DFT results

Calculations on the (0001) surface of rhombohedral Sb (R-3m) (14.7 Å film) with DFT (PBEsol) (remark: doubtful: the k-mesh, or the interpolation on it, may be too coarse) yield a density of states within about 0.2 eV of the Fermi level of 0.129 states/eV per atom. With DFT-LDA, we obtain for the (11-20) surface of Si2CGe (R3m) (6.8 Å film) a density of states within about 0.2 eV of the Fermi level of 0.294 states/eV per atom. Calculations on titanium monosilicide (Cmmm) with DFT (PBEsol) yield a density of states within about 0.2 eV of the Fermi level of 0.570 states/eV per atom and a mean Fermi velocity of 4.438 10⁵ m/s. Calculations on the Ge4Si3C (11-20) surface (P3m1) (5.7 Å thick layer) with DFT (PBE) yield a density of states within about 0.2 eV of the Fermi level of 0.258 states/eV per atom. With DFT (PBE), we obtain for the (11-20) surface of WC-type NbN (P-6m2) (4.4 Å film) a density of states within about 0.2 eV of the Fermi level of 0.860 states/eV per atom. With DFT (PBEsol), we obtain for the L10 FeNi (101) surface (P4/mmm) (4.1 Å thick layer) a density of states within about 0.2 eV of the Fermi level of 1.140 states/eV per atom, a spin polarisation near the Fermi level of -71.59 % and a largest spin moment on one atom of 2.991 μB. With DFT-LDA, we obtain for Mo2N (R-3m) a density of states within about 0.2 eV of the Fermi level of 0.557 states/eV per atom and a mean Fermi velocity of 4.208 10⁵ m/s. With DFT (PBEsol), we obtain for NbTaC (P3m1) a density of states within about 0.2 eV of the Fermi level of 0.304 states/eV per atom, a shear modulus (Hill average) of 125.3 GPa, a Young's modulus (Hill average) of 322.9 GPa, an elastic constant C11 of 465.8 GPa, an elastic constant C12 of 158.8 GPa and an elastic constant C13 of 139.3 GPa. With r2SCAN meta-GGA, we obtain for the Ru2LuSi2 (100) surface (I4/mmm) (6.2 Å thick layer) a density of states within about 0.2 eV of the Fermi level of 0.622 states/eV per atom. Calculations on TaSSe (P63mc) with PBE+D3(BJ) yield a density of states within about 0.2 eV of the Fermi level of 0.794 states/eV per atom. With DFT (PBEsol), we obtain for the Al2AgCo (110) surface (P4/mmm) (4.0 Å thick layer) a density of states within about 0.2 eV of the Fermi level of 0.681 states/eV per atom and a largest spin moment on one atom of 0.512 μB. With DFT (PBEsol), we obtain for the (001) surface of MoPt2 (Immm) (16.5 Å film) a density of states within about 0.2 eV of the Fermi level of 0.752 states/eV per atom. With r2SCAN meta-GGA, we obtain for SnInAg (P3m1) a density of states within about 0.2 eV of the Fermi level of 0.360 states/eV per atom and a mean Fermi velocity of 10.68 10⁵ m/s. With r2SCAN meta-GGA, we obtain for the (10-10) surface of W2MoN3 (P-62m) (4.3 Å film) (remark: doubtful) a density of states within about 0.2 eV of the Fermi level of 0.692 states/eV per atom. Calculations on a 2D form of 2H-tantalum disulfide (P63/mmc) (N = 3 layers) with PBE+D3(BJ) yield a density of states within about 0.2 eV of the Fermi level of 0.748 states/eV per atom. With DFT (PBE), we obtain for a (001)-oriented slab of chromium phosphide (thickness ≈ 9 Å, Sb substituted for the outermost P) a density of states within about 0.2 eV of the Fermi level of 0.768 states/eV per atom, a spin polarisation near the Fermi level of 3.92 % and a largest spin moment on one atom of 1.881 μB. Calculations on the pyrite-type palladium diselenide (100) surface (12.6 Å thick layer) with DFT (PBEsol) yield a density of states within about 0.2 eV of the Fermi level of 0.458 states/eV per atom. With vdW-DF-cx, we obtain for IrRu2 (C2/m) a density of states within about 0.2 eV of the Fermi level of 0.873 states/eV per atom. With DFT-LDA, we obtain for the (001) surface of LaNiSi2 (Cmcm) (8.2 Å film) a density of states within about 0.2 eV of the Fermi level of 0.635 states/eV per atom. Calculations on MgSnAs2 (R3m) with DFT (PBE) (remark: doubtful) yield a density of states within about 0.2 eV of the Fermi level of 0.076 states/eV per atom. Calculations on the VZrSe4 (010) surface (Pc) (12.6 Å thick layer) with r2SCAN meta-GGA yield a density of states within about 0.2 eV of the Fermi level of 0.389 states/eV per atom, a spin polarisation near the Fermi level of 78.95 % and a largest spin moment on one atom of 1.649 μB. Calculations on the ordered W0.5Mo0.5O2 (100) surface (Cmmm) (13.9 Å thick layer) with PW91 yield a density of states within about 0.2 eV of the Fermi level of 0.396 states/eV per atom. Calculations on the (110) surface of ZrTaC2 (P4/mmm) (6.9 Å film) with DFT-LDA yield a density of states within about 0.2 eV of the Fermi level of 0.288 states/eV per atom. With r2SCAN meta-GGA, we obtain for the ReTiSi (10-10) surface (P-62m) (7.9 Å thick layer) a density of states within about 0.2 eV of the Fermi level of 0.741 states/eV per atom.